First-principles data

crystal	system	theory	remark	result
c-Si	rhodium in an interstitial position (Rh_{i}), charge 0, spin 1/2, about C2v symmetry, nucleus: Si with 4 Si at 2.32 to 2.40 Å and 1 Rh at 2.41 Å, 2.41 Å from the atom with the most spin, mean of 2 alike	HSE06	sensitive to the k-mesh	integrated spin magnetization in the atom's Voronoi volume 0.057 electrons; net s-electron spin within the atom's projector augmented-wave sphere 0.001 electrons; net p-electron spin within the atom's projector augmented-wave sphere 0.026 electrons; d-projected spin magnetization within the atom's PAW sphere -0.001 electrons
4H-CSi	titanium–vacancy complex (Ti_{Si}–Vac_{C}), 4H polytype, charge +1, spin 1/2, on the hexagonal site of C and the quasi-cubic site of Si, about Cs symmetry, nucleus: Si with 3 C at 1.86 to 1.87 Å, 2.82 Å from the atom with the most spin	PBEsol on HSE06 geometries	-	integrated spin magnetization in the atom's Voronoi volume 0.162 electrons